Computed values

At the PBEsol level, the (101) surface of Hf4NbZn5 (P4/mmm) (13.0 Å film) shows a work function of 4.03 eV.

At the r²SCAN level, the (010) surface of La3AuAg3 (Imm2) (9.4 Å film) shows a work function of 3.24 eV.

At the LDA level, a (10-10)-oriented surface of CoNi<sub>2</sub>Ga<sub>6</sub> (No. 164) (slab thickness = 13.8 Å) shows a work function of 4.46 eV.

According to PBEsol, a (110) film of ScIrGa2 (about 8 Å thick (on the ordered crystal's own axes)) has a work function of 3.60 eV.

At the PBEsol level, the (110) surface of Co3Al2Si (P4/mmm) (7.9 Å film) shows a work function of 4.89 eV.

At the r²SCAN level, the (10-10) surface of Zr3Ir2RhAl3 (P-62m) (18.3 Å film) shows a work function of 3.97 eV.

According to PBEsol, a (10-10)-oriented surface of TiIrP (No. 189) (slab thickness = 10.7 Å) has a work function of 4.05 eV.

At the r²SCAN+D3(BJ) level, the (101) surface of Ba4AsP (P4/mmm) (13.2 Å film) shows a work function of 2.08 eV.

At the HSE06 level, the (10-10) surface of V3Cr3Ge2 (R32) (9.4 Å film) shows a work function of 4.14 eV.

At the HSE06 level, a (10-10)-oriented surface of TaMo<sub>5</sub> (No. 164) (slab thickness = 3.9 Å) shows a work function of 4.11 eV.

At the BEEF-vdW level, a (110)-oriented surface of Zr<sub>5</sub>Se<sub>4</sub> (No. 87) (slab thickness = 21.9 Å) shows a work function of 3.72 eV.

At the HSE06 level, a neutral P vacancy in a sheet of AsP (32-atom supercell) (remark: doubtful: a missing or small moment may come from starting with too little spin, or none) shows a work function of 5.43 eV.

According to PBEsol, a (10-10)-oriented surface of CaPd<sub>2</sub>Sn (No. 194) (slab thickness = 7.9 Å) has a work function of 3.56 eV.

At the LDA level, the (100) surface of Pt2PdB (Cmcm) (5.1 Å film) shows a work function of 5.23 eV.

At the r²SCAN level, a (100)-oriented surface of Ag<sub>7</sub>Cu (No. 65) (slab thickness = 7.8 Å) shows a work function of 4.20 eV.

According to HSE06, a (110)-oriented surface of Hf<sub>2</sub>ZrIrN (No. 63) (slab thickness = 12.4 Å) has a work function of 3.51 eV.

According to HSEsol, the (001) surface of Y2PdGe (P21/m) (14.5 Å film) has a work function of 2.48 eV.

According to PBEsol, a (010)-oriented surface of Ta<sub>3</sub>Al (No. 63) (slab thickness = 14.2 Å) has a work function of 4.56 eV.

According to PBEsol, a (10-10) film of Sc3Ga (about 11 Å thick, with Mg for the outermost Sc) has a work function of 3.52 eV.

At the MS1 level, the (101) surface of Ti2TaSi2 (P4/mbm) (9.0 Å film) shows a work function of 3.81 eV.

According to r²SCAN, a (100)-oriented surface of TiSiNbGe<sub>3</sub> (No. 5) (slab thickness = 8.6 Å) has a work function of 4.38 eV.

At the PBEsol level, a (110)-oriented surface of IrPt<sub>8</sub> (No. 139) (slab thickness = 17.6 Å) shows a work function of 5.75 eV.

At the HISS level, a (100)-oriented surface of Sc<sub>2</sub>RuZn<sub>4</sub> (No. 129) (slab thickness = 6.7 Å) shows a work function of 4.06 eV.

According to r²SCAN, a (001)-oriented surface of Ag<sub>2</sub>PO<sub>4</sub> (No. 70) (slab thickness = 11.8 Å) has a work function of 6.95 eV.